Calculated properties

r²SCAN+rVV10 predicts that tetragonal AsRbRh (P4/nmm) has a majority-minus-minority spin polarisation of the current of 0.0 %. phonons at Γ and the response to a field (r²SCAN) gives 2H-LiNbS2 (P6_3/mmc) (temperature: 300, bands: hse06, carriers: holes, doping: 19) a static dielectric constant used in AMSET of 14.7 and an effective phonon energy for polar optical scattering of 48 meV. r²SCAN, of the electrons alone, at long wavelengths gives monoclinic H3O7UV (P2_1/c) a birefringence magnitude of 0.277 and a refractive index (RI) of 1.979. r²SCAN+rVV10 predicts that orthorhombic AuHgRbSe2 (Cmme) has an electron DOS mass of 0.50 m_e, a smallest principal value of the conduction-band effective mass tensor of 0.21 m_e, an electron effective mass in the heaviest direction of 0.84 m_e, an energy separation to the next conduction band at the CBM of 0.48 eV, a hole DOS mass of 1.12 m_e and a mh* along the lightest direction of 0.42 m_e. r2SCAN meta-GGA gives K3NaF4 (R-3m) (remark: without LO-TO splitting) a highest-frequency Γ mode without LO–TO splitting of 339 cm-1. r²SCAN+rVV10 predicts that rhombohedral AgF6Hg2Sb (R-3) has a width of the transparency window above the lowest plasmon of 0.31 eV, a spectral bandwidth of optical hyperbolicity of 1.86 eV, a chroma of 3, a L* of 74, a color coordinate a* of 2 and a color coordinate b* of 3. r2SCAN meta-GGA gives LaPd2Al2 (I4/mmm) a mass density of 6.73 g/cc, a crystal binding energy relative to isolated atoms of 4.69 eV/atom and a total density of states (TDOS) at EF of 0.689 per eV per atom. optB86b-vdW predicts that LiPaN2 (I41/amd) has an atomic volume of 14 Å³ per atom.